When the (10-1) surface of In2AlPS3 in Cm is calculated with r2SCAN+rVV10 (remark: may be polar), the surface energy σ is 0.61 J/m².
When a (001)-oriented AsOSbSr4 surface in I4mm, #107 is calculated with r2SCAN+rVV10, the surface energy σ is 0.60 J/m².
When a (100)-oriented H3LiPd surface in Pm-3m, #221 is calculated with r2SCAN, the surface energy σ is 0.70 J/m².
We ran r2SCAN on a (105)-oriented AlMn2 surface in I4/mmm, #139 and found that its surface energy σ is 1.75 J/m².
When a (012)-oriented BeH2O2 surface in P2_12_12_1, #19 is calculated with r2SCAN+rVV10, the surface energy σ is 0.88 J/m².
We ran r2SCAN+rVV10 on the (100) surface of YSb3Se6 in P21/m and found that its surface energy σ is 0.27 J/m².
We ran r2SCAN+rVV10 on a (11-26)-oriented SiTe surface in R3m, #160 and found that its surface energy σ is 0.43 J/m².
When a (100)-oriented HfMoV surface in Imma, #74 is calculated with r2SCAN, the surface energy σ is 2.71 J/m².
We ran r2SCAN on a (0001)-oriented Al2CoF9 surface in P-3m1, #164 (remark: may be polar) and found that its surface energy σ is 0.88 J/m².
When a (130)-oriented AlCoF5 surface in Immm, #71 is calculated with r2SCAN, the surface energy σ is 0.74 J/m².
We ran r2SCAN on a (011)-oriented CrCuSe4Sn surface in Imma, #74 and found that its surface energy σ is 0.41 J/m².
When a (10-14)-oriented ilmenite-type MgO3Ti surface is calculated with r2SCAN, the surface energy σ is 1.16 J/m².